DFT results

bare Ge(100), with buckled dimers (p(2×2)), W atom (in C5O5W; bonded to 5 C, and to Ge of the surface) of reacted W(CO)6 (split into C5O5W (on Ge) and CO (on Ge)), coverage 0.78 per nm² | r2SCAN ΔSCF on r2SCAN+rVV10 geometries (remark: its lab check passed, but had no case like this; its calibration, in a metal, may not carry over; other products may be lower; less sure for a transition metal in a compound) | binding energy Eb of the tungsten 4f7/2 level with respect to the vacuum level of the surface without adsorbates (calibrated to one measured line): 35.89 eV
cubic scandium sesquioxide, (Mg_Sc + N_O) complex, lowest-energy structure taken separately for each charge | DFT (r2SCAN) (remark: the supercell may bias an open shell's anisotropy; not checked against measurements) | lower bound over defect orientations of the formation energy change per unit tensile biaxial strain in the (001) plane, charge +1, Fermi level at VBM: -60 meV/% | largest (most positive) strain derivative of the formation energy among defect orientations, (001) biaxial tension, charge state +1, Fermi level at the valence band maximum: 61 meV/% | dE_f/dε for uniaxial stress ∥ [110] (ε > 0 in tension, q = +1, EF = E_VBM, min. over orientations): -33 meV/% | maximum strain derivative of the defect formation energy over orientations, uniaxial tension along [110], charge state +1, Fermi level at the VBM: 79 meV/%
the first transition state in the aqueous cleavage of the Si-O bond of SiH3-OH by OH⁻, 3 further explicit waters, etchant at 1 mol/L, associative path; at this point: Si-O forms | B3LYP-D4/C-PCM | Si–O distance to the leaving group: 1.674 Å | unsigned wavenumber of the imaginary mode: 147 cm^-1 | interatomic distance r(Si-O) for the developing bond: 2.471 Å | bond angle between the attacking and departing groups: 78 degrees
indium zinc oxide (amorphous, 1 In per 5 Zn), O atom (bonded to 1 In and 3 Zn; 2.90 Å from the defect) at an O vacancy (charge +2; the missing O was bonded to 1 In and 3 Zn; nearest metals Zn at 1.7 Å, Zn at 1.9 Å, Zn at 2.5 Å, In at 2.7 Å and Zn at 3.3 Å) | DFT (r2SCAN) (remark: such values missed their lab check; a learned potential made the glass; includes a lasting rearrangement of the glass; the sign means little, as η is near 1) | C_Q (e²qQ/h) of ¹⁷O: 1.96 MHz | EFG tensor asymmetry: 0.90
amorphous In-Ga oxide (In:Ga = 2:1), In atom (bonded to 4 O; 3.42 Å from the defect) at an O vacancy holding one H (charge +1; as H on metal; the missing O was bonded to 4 In; nearest metals In at 2.1 Å, In at 2.1 Å, In at 2.4 Å, In at 2.5 Å and Ga at 3.4 Å) | DFT (r2SCAN) (remark: not checked against measurements; a learned potential made the glass; without the cell's charged background, about 0.2 eV higher per unit of positive charge; with the core hole its sign may differ) | initial-state In 1s binding energy relative to the average for indium in the defect-free film: 0.17 eV | initial-state indium 1s core-electron binding energy minus that of the same atom without the defect: 0.01 eV
hexagonal titanium carbosilicide (space group P6_3/mmc), Nb diffusion via vacancies, replacing silicon, with a silicon-site vacancy as its partner | RPBE on r2SCAN geometries (remark: not checked against measurements; activation energies built on it missed their lab check) | barrier to migration parallel to the (001) plane: 1.02 eV | E_saddle,max (solute hops) − E_min (solute–vacancy pair): 1.02 eV
perovskite BaTiO3 with 1 Zn for Ba in 8 formula units, stress-free, space group P4mm, pseudocubic axes a ≤ b ≤ c, single domain at 0 K and fixed strain | DFT (LDA) (remark: the same calculation in r2SCAN+rVV10 missed its lab check; the cell is polar, so this may be a frozen ferroelectric's response) | average static permittivity ⟨εs⟩: 108 | static k-value in the a direction: 151 | static dielectric constant along b: 151 | c-axis static dielectric constant: 22.5
hexafluorobutadiene adsorbed on amorphous HfO2 with 6.7 F per nm², not dissociated, surface concentration 0.84E14 cm-2 | RPBE-D3//r2SCAN+rVV10 (remark: not checked against measurements; one small patch, and a learned potential made the glass; the surface is metastable, as it has a lower form) | E_slab+ads − E_slab − E_ads,free: -0.40 eV
amorphous Ga-Zn oxide (Ga:Zn = 1:2), O atom (of a hydroxyl; neighbours Zn at 2.04 Å (which has 4 O), Zn at 2.05 Å (4 O), Zn at 2.12 Å (4 O); H at 0.979 Å; 0.98 Å from the defect) at interstitial H (charge +1; as a hydroxyl; nearest metals Zn at 2.3 Å, Zn at 2.4 Å, Ga at 2.5 Å, Zn at 2.5 Å and Zn at 2.5 Å), 1 eV broadening, energy scale calibrated to ZnO's measured peak | r2SCAN with half a core hole (remark: such values missed their lab check; a learned potential made the glass) | X-ray absorption onset E_onset at the O K edge (0.25 Mb criterion): 533.72 eV | E_centroid (O K-edge XAS, 528–548 eV): 540.06 eV | O K-edge XAS peak position (only peak): 539.4 eV
SiCl3N(C(CH3)(NCH3))(CH3)* → Me-amd* + SiCl3* over NiSi(010), Ni/Si termination, axes b < a < c, Me-amd: N,N'-dimethylacetamidinate | harmonic transition-state theory on r2SCAN+rVV10//rev-vdW-DF2 (remark: the same calculation in rev-vdW-DF2 missed its lab check on barriers; the saddle is mainly another motion than the bond's breaking) | log10 of the reverse reaction rate per site in s⁻¹ at unit coverages and 300 °C: -9.5 | log10 of the reaction probability per gas-surface collision at 300 °C: -1.0
crystalline GaAs (F-43m) containing 6.25 P_As impurities per hundred As sites (1.4×10²¹ cm⁻³), periodic dopants in charge state q = 0, undoped lattice parameters from r2SCAN, w/o SOC | HSE06 on r2SCAN geometries (remark: not checked against measurements) | L-valley energy relative to the conduction band minimum in the undoped host: 0.414 eV | L-valley energy shift with respect to the CB edge due to doping: -0.006 eV
α-cristobalite SiO2(101) with 4.9 single silanols per nm², O atom (in CrHO3; bonded to Cr; one of 2 alike) of the adsorbed product of the step O-CrO2Cl* + H2O → O-CrO2(OH)* + HCl (earlier: CrO2Cl2 binds at O-H and loses Cl as HCl), coverage 0.61 per nm² | r2SCAN on r2SCAN+rVV10 geometries (remark: the product may have lower forms) | Bader effective charge of oxygen in the ground state: -0.63 e | peak-to-peak variation of the initial-state oxygen 1s shift among like atoms: 0.28 eV
H transfer from adsorbed CH3CH2OH to the surface, leaving adsorbed CH3CH2O, on Rh(111) already bearing 1.9 MeCp ligands per square nanometer, A = 1.57 nm² | r2SCAN+rVV10//rev-vdW-DF2 (remark: the same calculation in rev-vdW-DF2 missed its lab check on clean surfaces' barriers; any barrier to entering the layer is left out; the slab's lower magnetic state isn't used) | transition-state energy relative to the gas-phase reactant: -0.13 eV
reaction Ru(CH2CHCHCH2)(PhEt)* → Ru(CH2CHCHCH)(PhEt)* + H* on Ru(10-15), PhEt: ethylbenzene | harmonic transition-state theory on r2SCAN+rVV10//rev-vdW-DF2 (remark: the same calculation in rev-vdW-DF2 missed its lab check on barriers; an adsorbate's ring lies on the surface, and has nearly left its metal) | log10 of the reverse reaction rate per site in s⁻¹ at unit coverages and 300 °C: -9.1
substitutional N on an O site near the amorphous HfO2/amorphous In2O3 interface, 2.3 Å into the a-In2O3 from interface 1 | hybrid DFT (HSE06) (remark: one site in one model; the glass itself may hold the carrier; includes a wider rearrangement of the stack; this method missed its lab check) | thermodynamic transition level ε(+5/+4) relative to the valence band maximum of amorphous In2O3: 1.77 eV | thermodynamic transition level ε(+4/+2) relative to the valence band maximum of amorphous In2O3: 1.91 eV
reaction CuO(iPr-amd)* → CuO* + iPr-amd* on Cu(111), iPr-amd: N,N'-diisopropylacetamidinate | r2SCAN+rVV10//rev-vdW-DF2 (remark: the same calculation in rev-vdW-DF2 missed its lab check; the saddle has no imaginary mode on a rigid slab) | intrinsic activation energy of the surface step, from the adsorbed reactant: 0.87 eV
an extra Co atom in amorphous La2O3, mean over cells' lowest sites | DFT (r2SCAN) (remark: not checked against measurements; a learned potential made the glass; charge or spin leaves the guest in some cells) | (+/0) charge transition level above the VBM: 3.04 eV
stepped Ni(100) surface with a single In adatom at a close-packed step | RPBE | relative energy of the lower-edge step site (terrace = 0): -0.308 eV
HfZrO4 (space group Pc), vacancy of O next to a vacancy of O, on the O site with 2 Hf + 1 Zr neighbours at a mean 2.11 Å and the O site with 2 Hf + 2 Zr neighbours at a mean 2.19 Å, net spin 0 μB at charge -2 and 1 μB at charge -3 | HISS (remark: one charge is never the lowest (negative U); the carrier changes its orbital on the way; such barriers missed their lab check, and real ones can be far lower) | classical electron capture barrier at charge -2 from the configuration coordinate diagram: 0.05 eV | Marcus electron-capture barrier, q = -2: 0.05 eV
cubic zirconium(III) nitride (space group Fm-3m), phosphorus trapped by the nitrogen vacancy, relative to the defect-free crystal, P adjacent to 6 Zr, PH3 as P source and H2 as by-product, pure N as reservoir for the removed N | DFT (r2SCAN) (remark: not checked against measurements) | E_sol (no ZPE): 3.35 eV | heat of solution with zero-point correction: 3.19 eV
indium gallium oxide (amorphous, 1 In per 5 Ga), 10 O atoms (those within 4 Å of the defect) at interstitial H (charge -1; as H on metal; nearest metals Ga at 1.6 Å, In at 2.0 Å, In at 3.3 Å, Ga at 3.4 Å and Ga at 3.5 Å) | DFT (r2SCAN) (remark: not checked against measurements; a learned potential made the glass; usually not the lowest form at this charge; without the cell's charged background, about 0.2 eV higher per unit of positive charge) | average initial-state O 1s core-level binding energy shift relative to the same atoms in the defect-free structure: -0.07 eV
Si0.5Ge0.5(100)-(2×1), with one Cl on each dimer atom, surface Si atom (bonded to Si and 2 Ge, and to C of the adsorbate; 2.0 Å below the adsorbate-free surface's top heavy atom) beside reacted AlEt3 (split into C4H10AlCl (with Cl from the slab, with no bond to the surface) and C2H5 (on Si)), coverage 0.82 per nm² | r2SCAN on r2SCAN+rVV10 geometries (remark: one random arrangement of the alloy; other products may be lower) | Bader effective charge of silicon in the ground state: 1.06 e | Bader charge on core-ionised Si, counting the hole's positive charge: -0.23 e
zinc at the (110) twist boundary (Σ3) of bcc molybdenum, areal solute density 1.19 atoms/nm² | DFT-PBEsol (remark: the same calculation in r2SCAN missed its lab check) | segregation energy at the most stable site, relative to the most stable site in bulk Mo (negative = bound): -0.12 eV
SiF3N(CH3)2* → SiF2N(CH3)2* + F* on Si-terminated HfSi(210) (b < c < a) | RPBE//rev-vdW-DF2 (remark: not checked against measurements) | reaction energy E_rxn, non-interacting separate adsorbates: -0.79 eV
corner-site Si(OH)-Si bond of a Si10 cluster model of H-terminated Si(111), oxidized in water by ClO⁻, concerted oxidation with 3 additional explicit waters, etchant concentration 1 mol L⁻¹ | ωB97M-V/SMD//B3LYP-D4 (remark: this method missed its lab check) | Gibbs free energy of the reactant complex relative to the separated reactants at 25 °C: 13.9 kJ/mol | Gibbs energy of the transition state relative to the separated reactants (2 Si-O bonds form, Si-Si breaks and O-Cl breaks, 25 °C): 36.1 kJ/mol | Gibbs energy ΔG of the post-reactive complex relative to the reactants at infinite separation (25 °C): -462.4 kJ/mol
cubic gallium(III) antimonide (space group F-43m), interstitial hydrogen at the 90° Shockley partial with an gallium core, Burgers vector 1/6⟨112⟩, line along ⟨110⟩, glide plane (111), core structure: glide set, with the double-period reconstruction, one defect per 17.3 Å of line | DFT (r2SCAN) (remark: not checked against measurements) | charge transition level ε(+1/-1) in the bulk, relative to the VBM: 0.31 eV
monoclinic indium gallium zinc oxide (space group P2/m), (W_In + O_i) complex, cation-ordered model, 6-fold O-coordinated In site, mean neighbour distance 2.19 Å, spin moment 1 μB at charge +2 and 0 μB at charge +1, higher-energy local minimum at charge +1 | r2SCAN + one-dimensional multiphonon theory with HSE06 coupling (remark: one charge is never the lowest (negative U); the carrier changes its orbital on the way; from an extrapolated curve; other routes probably dominate; such values missed their lab check badly, and real capture can be far faster) | direct NMP hole capture cross section, 300 K, charge state +1: 4.2e-23 cm²
Ag(111) surface carrying 13.9 adsorbed oxygen atoms per nm², with no termination before adsorption, cell area 0.86 nm² | r2SCAN+rVV10 (remark: a rebuilt layer, which a real surface needn't reach) | broken back-bond count per simulation cell: 44
F-terminated α-Al2O3(0001) (10.2 F/nm²), ligand transfer F* + AlCl2(CH3) → Cl* + AlFCl(CH3), which hands Cl to a top Al atom (originally bonded to 2 O and 2 F), cell area 1.37 nm² | ωB97M-V//r2SCAN+rVV10 (remark: r2SCAN+rVV10 missed its lab check on barriers; a higher saddle may lie on the way; a lower path may exist; a more strongly bound state lies off this path; the starting site has a lower form) | max_(i<j) (Ej − Ei) along the reaction path, including desorption: 1.58 eV
the reaction SiI4* → SiI3* + I* on Si/Ti-terminated Ti5Si3(0001) | optB88-vdW//rev-vdW-DF2 (remark: not checked against measurements; the program warned about an electronic state) | reaction energy E_rxn, non-interacting separate adsorbates: -3.36 eV
amorphous mixed oxide of indium, gallium and zinc in the atomic proportions 1:4:1, Ga atom (bonded to 4 O at 1.81 to 1.88 Å) (the lower in coupling of 2 such), defect-free quenched configuration #4 | DFT (r2SCAN) (remark: such values missed their lab check; a learned potential made the glass) | ⁷¹Ga quadrupole coupling C_Q (eQV_zz/h): 16.3 MHz | EFG tensor asymmetry: 0.19
nitrogen substituting for oxygen in amorphous indium gallium zinc oxide (In:Ga:Zn = 3:1:1), oxygen position formerly bound to one zinc (1.92 Å) and two indium atoms (2.06, 2.08 Å) | HISS (remark: a learned potential made the glass; not checked against measurements, and a related check on crystals missed; one site in one model; includes a lasting rearrangement of the glass) | (+/−) charge transition level below the CBM: 0.87 eV